Simulation summary

HSE06 run on K2PtAs2 [Cmcm] finished: calculated Eg^dir = 1.154 eV
HSE06 run on Ag2SrSnCl6 [R3] finished: calculated Eg^dir = 4.549 eV, harmonic average of the effective mass of holes over crystal directions = 4.078 m_0, Hill-averaged shear modulus GH = 6.12 GPa, modulus of elasticity (Hill average) = 16.79 GPa, c11 = 32.37 GPa, c12 = 20.38 GPa